First-principles data

Pd2PtGa (P4/mmm, no. 123) by r²SCAN -> Bader partial charge averaged over Pd sites -0.14 e, Bader partial charge averaged over Pt sites -0.53 e, Bader partial charge averaged over Ga sites 0.81 e
LiYbW2O8 (P2/c) by r²SCAN -> splitting between the top valence band and the next same-spin band 0.03 eV
C12H12HgI2N2 (P-1, no. 2) by HSE -> computed smallest direct gap 3.31 eV, computed Eg^SOC 3.01 eV, computed lowest direct bandgap including spin-orbit interaction 3.12 eV
BaPdZnSn2 (I-4m2) by r²SCAN -> Im ε_inter at ħω = 3 eV 9.2, Im ε_inter at ħω = 5 eV 7.6
BaZn3Sb3 (P63/m, no. 176) by r²SCAN+rVV10 -> magnitude of e²qQ/h at the Zn site 6.96 MHz, highest-frequency Zn NQR line 2.00 MHz, electric field gradient Vzz at Sb 10.1 ×10²¹ V/m², ηQ(Sb) 0.31, magnitude of e²qQ/h at the Sb site 132 MHz, highest-frequency Sb NQR line 38.9 MHz
Tb2Cu2In (P4/mbm, no. 127) by r²SCAN -> average Bader volume of Tb 18.1 Å^3, average Bader volume of Cu 20.3 Å^3, average Bader volume of In 28.5 Å^3
La4InGa2 (R-3m, no. 166) by r²SCAN -> Im ε_inter at ħω = 3 eV 11, Im ε_inter at ħω = 5 eV 5.8
Cu3O2(PO4) (Cmc21, no. 36) by HSE -> maximum magnitude of the atomic-sphere moment μ(Cu) 0.77 Bohr magnetons
NaSr3RuO6 (R-3c, no. 167) by r²SCAN -> antiferromagnetic transition temperature 62 K, mean-field estimate of the ordering temperature 82 K, paramagnetic Curie temperature θp -85 K, total magnon bandwidth W_mag 14 meV, maximum magnon propagation speed 8.5 km s⁻¹, min. magnon speed 6.6 km s⁻¹
Rb2PdBr2Cl2 (Cmmm, no. 65) by HSE -> computed band gap 2.72 eV
YPd4CuGa2 (R-3m, no. 166) by r²SCAN -> n(Ga 4s) per atom summed over filled states 1.2, Ga 4s-band center vs. EF (occupied states) -7.04 eV, n(Ga 4p) per atom summed over filled states 2.3, Ga 4p-band center vs. EF (occupied states) -3.41 eV
Hf3Al3C (Fd-3m) by r²SCAN -> real part of the relative permittivity at 633 nm 5.4, imaginary part of the dielectric constant at a wavelength of 633 nm 15
Ti5TaRh4 (P4/mmm, no. 123) by r²SCAN -> atomic volume 15.2 Å^3/atom
NbPd2Pt (I4/mmm, no. 139) by r²SCAN -> real part of the relative permittivity at 633 nm 16, imaginary part of the dielectric constant at a wavelength of 633 nm 29
Cs3Ag2HP4O14 (P-1, no. 2) by r²SCAN -> n(Cs 5p) per atom summed over filled states 6.0, occupied Cs 5p band center relative to the valence band maximum -6.36 eV, n(Ag 4d) per atom summed over filled states 9.4, occupied Ag 4d band center relative to the valence band maximum -2.88 eV, n(H 1s) per atom summed over filled states 0.4, occupied H 1s band center relative to the valence band maximum -8.50 eV
AuInAs2 (P2/m, no. 10) by r²SCAN -> electric field gradient Vzz at In -3.43 ×10²¹ V/m², ηQ(In) 0.89, magnitude of e²qQ/h at the In site 64.0 MHz, highest-frequency In NQR line 9.94 MHz, electric field gradient Vzz at As 6.81 ×10²¹ V/m², ηQ(As) 0.15
MnSiF6 (P21/c, no. 14) by r²SCAN+U -> computed band gap 5.66 eV
Zr3PdPt2Zn3 (P-62m, no. 189) by r²SCAN -> n(Zn 3d) per atom summed over filled states 9.9, Zn 3d-band center vs. EF (occupied states) -7.28 eV
LaRhAu (Pmma, no. 51) by r²SCAN -> perceptual lightness L* 79, CIELAB a* (+ red, − green) -4, b* (CIELAB color) 5, CIELAB chroma C* 6
Pt2CuGa3 (R-3c, no. 167) by r²SCAN -> electric field gradient Vzz at Cu -9.54 ×10²¹ V/m², ηQ(Cu) 0.00, magnitude of e²qQ/h at the Cu site 50.7 MHz, highest-frequency Cu NQR line 25.4 MHz, electric field gradient Vzz at Ga 7.48 ×10²¹ V/m², ηQ(Ga) 0.04
Y4Rh7Ge6 (Im-3m, no. 229) by r²SCAN -> DOS(EF) 0.51 per eV per atom
AlSeCl (C2/m, no. 12) by r²SCAN+rVV10 -> electron density-of-states effective mass 1.6 mₑ, effective DOS Nc (T = 300 K) 5e+19 cm⁻³, energy of the next conduction band above the lowest one 0.49 eV, effective mass (holes) 1.2 mₑ, m*_DOS,h 2.5 mₑ, effective density of states in the valence band at room temperature 1e+20 cm⁻³
LaPd5P (P4/mmm, no. 123) by r²SCAN -> plasma frequency 3.35 eV, Fermi velocity vF (rms) 4.39 ×10⁵ m/s, product of electrical resistivity ρ and carrier mean free path λ 21.3 ×10⁻¹⁶ Ω m², lowest Drude plasma frequency 3.31 eV, maximum plasma energy ħω_p 3.38 eV, product of bulk resistivity and mean free path (ρ0λ) along the optimal axis 19.9 ×10⁻¹⁶ Ω m²
SrMn2O4 (Pbcm, no. 57) by r²SCAN+U shifted to the HSE06 gap -> long-wavelength index of refraction 2.11, clamped-ion dielectric permittivity ε(∞) 4.46, refractive index at 589 nm 2.18, long-wavelength Δn 0.137, double refraction for 589 nm light 0.152, Abbe number Vd 20